DFT results

formula, space group, system, method, remark, result
Cu3Al, Pmmn, "0.2 at.% excess Al, with the a axis shorter than b", PBEsol + dilute-defect thermodynamics, the same calculation in r2SCAN missed its lab check on diffusion in compounds; a lower path may exist, "apparent b-axis diffusion activation energy at 300 °C, Al antisite–vacancy complex mechanism, formation plus migration 1.70 eV; effective diffusion activation energy parallel to b at 300 °C, divacancy mechanism, including formation and migration terms 3.69 eV"
HfAl, Cmcm, Al excess of 0.2 at.%, r2SCAN + dilute-defect thermodynamics, this method missed its lab check on diffusion in compounds; a lower path may exist, "effective activation energy for diffusion along a via the Al antisite-vacancy pair at 300 °C (formation + migration) 3.92 eV; effective E_a of diffusion by the divacancy mechanism at 300 °C, a direction, sum of formation and migration energies 5.54 eV"
Al5Mo, R-3c, Al excess of 0.2 at.%, r2SCAN + dilute-defect thermodynamics, this method missed its lab check on diffusion in compounds; uses lower magnetic states in which it wasn't relaxed, "total effective activation energy Q_c for diffusion parallel to the c axis by the Al antisite/vacancy defect pair at 300 °C, sum of formation and migration terms 4.85 eV"
Al2Ti, Cmmm, "0.2 at.% off stoichiometry on the Al-rich side, lattice constants a < b", r2SCAN + dilute-defect thermodynamics, this method missed its lab check on diffusion in compounds; may not be converged with the cell's size; uses lower magnetic states in which it wasn't relaxed, "apparent b-axis diffusion activation energy at 300 °C, Al antisite–vacancy complex mechanism, formation plus migration 3.03 eV"
Pd2Al3, P-3m1, 0.2 at.% excess Al, RPBE + dilute-defect thermodynamics, the same calculation in r2SCAN missed its lab check on diffusion in compounds; a lower path may exist, "Q_eff ⊥ c (300 °C, Al antisite-vacancy pair, formation + migration) 2.08 eV; Q_eff ⊥ c (300 °C, Pd antisite-vacancy pair, formation + migration) 5.34 eV; effective activation energy for divacancy-mediated diffusion in the basal plane at 300 °C (formation + migration) 3.34 eV"